DFT results

Crystal; System; Functional; Remark; Result
polar orthorhombic (Pca21) ZrO2 with Ge on 6.25% of the cation sites; stress-free, one quasi-random Zr30Ge2O64 cell, uniform polarization reversal with oxygen crossing the cation planes, through Pbcm; r²SCAN+rVV10; not checked against measurements; "switching barrier 143.3 meV per formula unit; energy of the reversed state relative to the start, with the dopants left in place 0.2 meV per formula unit; spontaneous polarization (half the charge switched along c) 77.0 μC/cm²"
wurtzite GaN with Sc on 50% of the cation sites; (0001) film at +1% biaxial strain, one quasi-random Ga24Sc24N48 cell, uniform polarization reversal through the layered hexagonal structure; HSE06 on r²SCAN+rVV10 geometries; not checked against measurements; switching barrier 136.4 meV per formula unit
wurtzite AlN doped with O (6.25% of anion sites), charge-compensated by cation vacancies (2.08% of cation sites); stress-free, Al47N45O3 cell, uniform polarization reversal through the layered hexagonal structure; HSE06 on r²SCAN+rVV10 geometries; not checked against measurements; switching barrier 205.2 meV per formula unit
vacancy-compensated Lu-doped Pca2₁ ZrO2, Lu on 6.25% of cation sites and vacancies on 1.56% of O sites; stress-free, one quasi-random Zr30Lu2O63 cell, uniform polarization reversal with oxygen crossing the cation planes, through Pbcm; LDA; not checked against measurements; "switching barrier 137.3 meV per formula unit; energy of the reversed state relative to the start, with the dopants left in place 1.8 meV per formula unit; spontaneous polarization (half the charge switched along c) 66.4 μC/cm²"
wurtzite AlN alloyed with Ca and Si at 8.33% and 8.33% of the cation sites, respectively; (0001) film at +3% biaxial strain, one quasi-random Al40Ca4Si4N48 cell, uniform polarization reversal through the layered hexagonal structure; HSE06 on r²SCAN+rVV10 geometries; not checked against measurements; switching barrier 252.5 meV per formula unit
vacancy-compensated Co-doped Pca2₁ Hf0.5Zr0.5O2, Co on 3.12% of cation sites and vacancies on 1.56% of O sites; stress-free, one quasi-random Zr16Hf15CoO63 cell, lowest unconstrained path found for polarization reversal in 32 formula units; r²SCAN+rVV10; not checked against measurements; switching barrier 44.7 meV per formula unit
wurtzite GaN with Ca on 12.5% of the cation sites and Ti on 12.5% of the cation sites; stress-free, one quasi-random Ga36Ca6Ti6N48 cell, uniform polarization reversal through the layered hexagonal structure; r2SCAN; not checked against measurements; "switching barrier 310.0 meV per formula unit; energy of the reversed state relative to the start, with the dopants left in place -2.0 meV per formula unit; spontaneous polarization (half the charge switched along c) 123.8 μC/cm²"
wurtzite Al0.83Sc0.17N containing 16.7 at.% lanthanum relative to total cations; stress-free, one quasi-random Al32Sc8La8N48 cell, lowest unconstrained path found for polarization reversal in 48 formula units; r²SCAN+rVV10; "not checked against measurements; the path passes a structure below both polar states"; switching barrier 16.3 meV per formula unit
vacancy-compensated Y-doped Pca2₁ ZrO2, Y on 6.25% of cation sites and vacancies on 1.56% of O sites; (111) film at 0% biaxial strain, one quasi-random Zr30Y2O63 cell, lowest unconstrained path found for polarization reversal in 32 formula units; LDA; not checked against measurements; switching barrier 24.1 meV per formula unit
hafnium-doped wurtzite Al0.75Sc0.25N (6.25% of the cation sites) with 2.08% compensating cation vacancies; stress-free, one quasi-random Al32Sc12Hf3N48 cell, lowest unconstrained path found for polarization reversal in 48 formula units; PBEsol; not checked against measurements; switching barrier 46.3 meV per formula unit
polar orthorhombic (Pca21) ZrO2 with Sc on 6.25% of the cation sites, compensating vacancies on 1.56% of the O sites and uncompensated vacancies on 1.56% of the O sites; stress-free, one quasi-random Zr30Sc2O62 cell, lowest unconstrained path found for polarization reversal in 32 formula units; r2SCAN; "not checked against measurements; a path that begins at a vacancy wasn't tried"; switching barrier 34.8 meV per formula unit
polar orthorhombic (Pca21) ZrO2 with Si on 3.12% of the cation sites and uncompensated vacancies on 3.12% of the O sites; stress-free, one quasi-random Zr31SiO62 cell, uniform polarization reversal with the polar and spacer layers swapping roles; PBEsol; not checked against measurements; "switching barrier 45.9 meV per formula unit; energy of the reversed state relative to the start, with the dopants left in place 37.2 meV per formula unit; spontaneous polarization (half the charge switched along c) 50.1 μC/cm²"
polar orthorhombic (Pca21) ZrO2 with Ce on 6.25% of the cation sites, with the dopants filling adjacent cation planes in turn, normal to the polar phase's b axis; stress-free, Zr30Ce2O64 cell, lowest unconstrained path found for polarization reversal in 32 formula units; HSE06 on r²SCAN+rVV10 geometries; "not checked against measurements; its saddle is one of uniform reversal"; switching barrier 30.9 meV per formula unit
HfO2 in the polar orthorhombic Pca2_1 structure with Zr replacing 25% of the cations, the dopants filling adjacent (001) cation planes of the polar phase in turn; stress-free, Hf24Zr8O64 cell, lowest unconstrained path found for polarization reversal in 32 formula units; HSE06 on r²SCAN+rVV10 geometries; not checked against measurements; switching barrier 69.6 meV per formula unit
wurtzite Al0.67Sc0.33N with B on 16.7% of the cation sites; (0001) film at -3% biaxial strain, one quasi-random Al24Sc16B8N48 cell, lowest unconstrained path found for polarization reversal in 48 formula units; r²SCAN+rVV10; "not checked against measurements; the path passes a structure below both polar states"; switching barrier 22.6 meV per formula unit
vacancy-compensated Fe-doped Pca2₁ Hf0.5Zr0.5O2, Fe on 6.25% of cation sites and vacancies on 1.56% of O sites; stress-free, one quasi-random Hf15Zr15Fe2O63 cell, uniform polarization reversal with the polar and spacer layers swapping roles; HSE06 on r²SCAN+rVV10 geometries; "not checked against measurements; may be too low, as this method's own top may lie elsewhere; another path to the same state is lower"; switching barrier 43.7 meV per formula unit
HfO2:(Lu,Nb) in the polar Pca2₁ phase, on 3.12% and 3.12% of cation sites respectively; stress-free, one quasi-random Hf30LuNbO64 cell, uniform polarization reversal through the tetragonal structure; LDA; not checked against measurements; "switching barrier 72.9 meV per formula unit; energy of the reversed state relative to the start, with the dopants left in place -0.9 meV per formula unit; spontaneous polarization (half the charge switched along c) 56.9 μC/cm²"
wurtzite AlN containing 27.1 at.% scandium relative to total cations; stress-free, one quasi-random Al35Sc13N48 cell, lowest unconstrained path found for polarization reversal in 48 formula units; LDA; not checked against measurements; switching barrier 72.3 meV per formula unit
wurtzite GaN with La on 8.33% of the cation sites; (0001) film at -2% biaxial strain, one quasi-random Ga44La4N48 cell, uniform polarization reversal through the layered hexagonal structure; r2SCAN; not checked against measurements; "switching barrier 526.8 meV per formula unit; energy of the reversed state relative to the start, with the dopants left in place 0.8 meV per formula unit; spontaneous polarization (half the charge switched along c) 134.2 μC/cm²"
vacancy-compensated Ni-doped Pca2₁ HfO2, Ni on 9.38% of cation sites and vacancies on 4.69% of O sites; stress-free, one quasi-random Hf29Ni3O61 cell, uniform polarization reversal with oxygen crossing the cation planes, through Pbcm; HSE06 on r²SCAN+rVV10 geometries; not checked against measurements; switching barrier 192.5 meV per formula unit
wurtzite Al0.67Sc0.33N with Ca on 6.25% of the cation sites and compensating vacancies on 2.08% of the N sites; stress-free, one quasi-random Al29Sc16Ca3N47 cell, lowest unconstrained path found for polarization reversal in 48 formula units; r2SCAN; not checked against measurements; switching barrier 70.3 meV per formula unit
wurtzite GaN containing 41.7 at.% scandium relative to total cations; stress-free, one quasi-random Ga28Sc20N48 cell, uniform polarization reversal through the layered hexagonal structure; HSE06 on r²SCAN+rVV10 geometries; not checked against measurements; switching barrier 145.5 meV per formula unit
ZrO2 (Pca2₁); (001) film at -3% biaxial strain, uniform polarization reversal through the tetragonal structure; r²SCAN+rVV10; not checked against measurements; "switching barrier 49.2 meV per formula unit; spontaneous polarization (half the charge switched along c) 64.3 μC/cm²"
polar orthorhombic Hf0.75Zr0.25O2 (S.G. 29, Pca21), 4.69% O site vacancies, uncompensated; stress-free, one quasi-random Hf24Zr8O61 cell, uniform polarization reversal through the tetragonal structure; LDA; not checked against measurements; "switching barrier 62.3 meV per formula unit; energy of the reversed state relative to the start, with the dopants left in place 4.5 meV per formula unit; spontaneous polarization (half the charge switched along c) 58.5 μC/cm²"
polar orthorhombic (Pca21) HfO2 with Ce on 6.25% of the cation sites; (001) film at -3% biaxial strain, one quasi-random Hf30Ce2O64 cell, lowest unconstrained path found for polarization reversal in 32 formula units; r2SCAN; "not checked against measurements; the path passes a structure below both polar states"; switching barrier 37.3 meV per formula unit
polar orthorhombic (Pca21) HfO2 with Ti on 6.25% of the cation sites; stress-free, one quasi-random Hf30Ti2O64 cell, uniform polarization reversal through the tetragonal structure; r²SCAN+rVV10; not checked against measurements; "switching barrier 77.6 meV per formula unit; energy of the reversed state relative to the start, with the dopants left in place 2.0 meV per formula unit; spontaneous polarization (half the charge switched along c) 54.2 μC/cm²"
polar Pca2₁ Hf0.5Zr0.5O2 with cation-site La and anion-site F fractions of 12.5% and 6.25% respectively; stress-free, one quasi-random Hf14Zr14La4O60F4 cell, lowest unconstrained path found for polarization reversal in 32 formula units; PBEsol; not checked against measurements; switching barrier 36.8 meV per formula unit
wurtzite Al0.67Sc0.33N with Ga on 8.33% of the cation sites; stress-free, one quasi-random Al28Sc16Ga4N48 cell, lowest unconstrained path found for polarization reversal in 48 formula units; r2SCAN; not checked against measurements; switching barrier 63.5 meV per formula unit
ZrO2 doped with 12.5% Ta (cation-site basis) in the polar orthorhombic Pca2_1 phase, with 3.12% cation vacancies (cation-site basis) as charge compensation; stress-free, one quasi-random Zr27Ta4O64 cell, uniform polarization reversal with oxygen crossing the cation planes, through Pbcm; r²SCAN+rVV10; not checked against measurements; "switching barrier 125.3 meV per formula unit; energy of the reversed state relative to the start, with the dopants left in place 2.9 meV per formula unit; spontaneous polarization (half the charge switched along c) 66.3 μC/cm²"
vacancy-compensated Cd-doped Pca2₁ Hf0.5Zr0.5O2, Cd on 6.25% of cation sites and vacancies on 3.12% of O sites; stress-free, one quasi-random Hf15Zr15Cd2O62 cell, uniform polarization reversal with the polar and spacer layers swapping roles; r²SCAN+rVV10; not checked against measurements; "switching barrier 61.1 meV per formula unit; energy of the reversed state relative to the start, with the dopants left in place 39.9 meV per formula unit; spontaneous polarization (half the charge switched along c) 48.6 μC/cm²"
polar orthorhombic (Pca21) HfO2 with Lu on 6.25% of the cation sites and Ta on 6.25% of the cation sites; stress-free, one quasi-random Hf28Lu2Ta2O64 cell, uniform polarization reversal through the tetragonal structure; HSE06 on r²SCAN+rVV10 geometries; not checked against measurements; switching barrier 74.0 meV per formula unit
wurtzite GaN with Zn on 25% of the cation sites and Zr on 25% of the cation sites; stress-free, one quasi-random Ga24Zn12Zr12N48 cell, lowest unconstrained path found for polarization reversal in 48 formula units; r2SCAN; not checked against measurements; switching barrier 66.5 meV per formula unit